Simulation summary

## Cu2 F6 Ti1 (P42/mnm, no. 136)
DFT (r2SCAN) results
energy relative to competing phases: 121 meV per atom

## Ba6 Cu1 O24 Sn8 Sr1 (Cm, no. 8)
r2SCANh results
energy relative to competing phases: 40 meV per atom

## B24 Mo8 Pt3 Sc2 Ti11 (Pmmm, no. 47)
DFT (r2SCAN) results
energy relative to competing phases: 30 meV per atom
N(E_F): 0.29 per eV per atom

## B1 Na2 Pt2 (P4/mbm, no. 127)
DFT (r2SCAN) results
energy relative to competing phases: -68 meV per atom
N(E_F): 0.15 per eV per atom

## Li5 Na1 O3 (P4/nmm, no. 129)
DFT (r2SCAN) results
energy relative to competing phases: 7 meV per atom

## Ge1 Mn1 O6 Sr2 (Fm-3m, no. 225)
r2SCAN+rVV10 results
energy relative to competing phases: 38 meV per atom

## Ba2 Li1 Mg4 O24 P4 Tl1 W2 (C2, no. 5)
r2SCAN+rVV10 results
energy relative to competing phases: 50 meV per atom

## Li31Zr16N31 (Cm)
DFT (r2SCAN) results
energy relative to competing phases: 37 meV per atom
cohesion energy: 4.97 eV atom⁻¹

## barium disilicate (BaSi2O5) (P21/c, no. 14)
DFT (r2SCAN) results
energy relative to competing phases: 142 meV per atom

## In17 Li3 N18 (Pm, no. 6)
DFT (r2SCAN) results
energy relative to competing phases: 20 meV per atom

## TaGaSi (Cmcm)
hybrid DFT (HSE06) results
remark: with spin-orbit coupling
energy relative to competing phases: 55 meV per atom

## Al18 O32 Zn5 (P-42m, no. 111)
hybrid DFT (HSE06) results
energy relative to competing phases: 29 meV per atom

## ordered K0.25Na0.75MgH3 (Im-3, no. 204)
DFT (r2SCAN) results
energy relative to competing phases: 6 meV per atom

## Al3 Ir4 K1 Sn1 (P4/nmm, no. 129)
r2SCAN+rVV10 results
remark: with spin-orbit coupling
energy relative to competing phases: 32 meV per atom

## K1 Nb1 Te2 (P63/mmc, no. 194)
r2SCAN+rVV10 results
remark: with spin-orbit coupling
energy relative to competing phases: 31 meV per atom

## O6 Sn1 Ta2 (P-1, no. 2)
DFT (r2SCAN) results
energy relative to competing phases: 96 meV per atom

## K18 Ni10 O40 Sn11 (P1, no. 1)
r2SCAN+U results
energy relative to competing phases: 24 meV per atom

## 1T-titanium(IV) telluride
r2SCAN+D4 results
energy relative to competing phases: -35 meV per atom

## Au2 C3 Zr4 (R-3m, no. 166)
DFT (r2SCAN) results
remark: with spin-orbit coupling
energy relative to competing phases: 42 meV per atom

## Bi1 C4 In1 Ta4 Zr2 (P3m1, no. 156)
DFT (r2SCAN) results
remark: with spin-orbit coupling
energy relative to competing phases: 82 meV per atom

## Al4 Ca4 Pr1 Tb3 Te16 (P1, no. 1)
r2SCAN+rVV10 results
energy relative to competing phases: 23 meV per atom

## Ga2 Ir1 Ni1 Th1 (P4/nmm, no. 129)
DFT (r2SCAN) results
energy relative to competing phases: 13 meV per atom
N(E_F): 0.67 per eV per atom

## C4 Hg2 Sc2 Ta3 (R-3m, no. 166)
DFT (r2SCAN) results
remark: with spin-orbit coupling
energy relative to competing phases: 37 meV per atom

## Hf2 N2 Po1 (P63/mmc, no. 194)
DFT (r2SCAN) results
remark: with spin-orbit coupling
energy relative to competing phases: 87 meV per atom

## Ca2 Hg1 O4 (C2/m, no. 12)
DFT (r2SCAN) results
energy relative to competing phases: 14 meV per atom

## Ca2 Ge4 Zr3 (P41212, no. 92)
DFT (r2SCAN) results
energy relative to competing phases: 48 meV per atom
N(E_F): 0.52 per eV per atom

## I2 Ir1 La2 (R-3m, no. 166)
DFT (r2SCAN) results
remark: with spin-orbit coupling
energy relative to competing phases: 140 meV per atom

## ordered Cs0.5Li0.5AlTeS (C2/m, no. 12)
r2SCAN+rVV10 results
energy relative to competing phases: 71 meV per atom

## O48 Ti19 Zn10 (C2, no. 5)
hybrid DFT (HSE06) results
energy relative to competing phases: 103 meV per atom

## O11 S2 V2 (C2, no. 5)
r2SCAN+rVV10 results
energy relative to competing phases: 35 meV per atom

## Ba3 O4 Pt1 (Pmm2, no. 25)
DFT (r2SCAN) results
energy relative to competing phases: -5 meV per atom

## Ge6 Ni23 Se4 (Amm2, no. 38)
r2SCAN+rVV10 results
energy relative to competing phases: 11 meV per atom
N(E_F): 0.35 per eV per atom